Calculated properties

[DFT (PBE)] KAgSnF6 in F-43m: electron effective mass = 0.52 electron masses
[DFT (PBE)] hexagonal Mg2ZnO3 in P-6m2, under biaxial strain of -0.5% in the (0001) plane: electron effective mass = 0.29 electron masses
[DFT (PBEsol)] tetragonal YSc2GaN4 in I4/mmm: electron effective mass = 0.27 electron masses
[BLYP] trigonal Lu2Ge2O5 in P-3m1, pressure: 6 GPa: electron effective mass = 0.38 electron masses
[DFT (LDA)] hexagonal silicon(IV) oxide (SiO2) in P6222, pressure: 10 GPa: electron effective mass = 0.54 electron masses; vs experiment: SiO2 (amorphous): electron mass 0.5 m_e (film, tunnelling effective mass, thermally grown thin oxide, Fowler-Nordheim tunnelling)
[GLLB-SC] monoclinic ZrSnCl8 in P2 (remark: doubtful): electron effective mass = 3.55 electron masses
[PBE+D3(BJ)] rhombohedral ordered In1.5Ga0.5O3 in R3, +2.25% shear deformation between [0001] and [11-20]: electron effective mass = 0.15 electron masses
[DFT (PBE)] trigonal LuYO3 in P3m1: electron effective mass = 0.46 electron masses